First-principles data

Crystal; Symmetry; Theory; Remark; Formation energy per atom [eV per atom]
TaVMoP3; Cm, monoclinic; DFT-PBEsol; -; -0.88
Mg4SnTe5; I4/mmm; DFT-HSE06; -; -0.81
LaRhSi3; I4mm, tetragonal; DFT-PBEsol; -; -0.91
HfSc2Ru3; P4/mmm; MS1; -; -0.68
Hf2TeSeS8; P-1, triclinic; r2SCAN+D3(BJ)+SOC; -; -0.85
LiAgSc2Se3Te; P1, triclinic; r2SCAN+SOC; doubtful: it includes the strain energy of another functional's geometry; -1.30
WRu3O8; Immm, orthorhombic; vdW-DF; doubtful: it includes the strain energy of another functional's geometry; -1.48
Zr3Hf2NbN6; P3m1, trigonal; vdW-DF3-opt1; doubtful: it includes the strain energy of another functional's geometry; -1.91
Sr2AuAl; R3m, rhombohedral; rev-vdW-DF2; -; -0.48
FeCo3S4; I-42m, tetragonal; r2SCAN+D3(BJ); doubtful; -0.49
WTi5C4Si2; P3m1, trigonal; AM05; doubtful: it includes the strain energy of another functional's geometry; -0.78
Ga7AlN4P4; P3m1; DFT-r2SCAN; -; -0.39
Sr3InO; Pm-3m, cubic; DFT-HSE06; -; -1.35
HfSe2I2; C2/m, monoclinic; r2SCAN+D3(BJ)-ATM; -; -1.11
Y2RuPtZn; Imm2, orthorhombic; PET-OMat-S (machine-learned potential); -; -0.73
BaSrC2O6; Pm; DFT-r2SCAN; -; -2.45